DFT results

We ran PBEsol on Cu2CdSiS4 (I-42m) (remark: doubtful) and found that its static relative permittivity is 10.

When MgGa2SiN4 (I-42m) is calculated with PBEsol, the static relative permittivity is 10.

When As3MgO6Rb (R3) is calculated with r2SCAN+D3(BJ)-ATM, the static relative permittivity is 7.

We ran r2SCAN on Ge2NiPtTi2 (R3m) and found that its static relative permittivity is 25.

We ran r2SCAN on AlBi2O6Sc (R3) and found that its static relative permittivity is 41.

When CdSSe2Zn2 (Cm) (uniaxial strain ∥ [100]: +2%) is calculated with PBEsol (remark: doubtful), the static relative permittivity is 11.

When Ca2V2O7 (calcium pyrovanadate) (P-1) ((001) biaxial strain, ε = +1%) is calculated with r2SCAN, the static relative permittivity is 15.

When LiYS2 (I41/amd) (-0.8% biaxial strain in the (001) plane) is calculated with r2SCAN, the static relative permittivity is 23.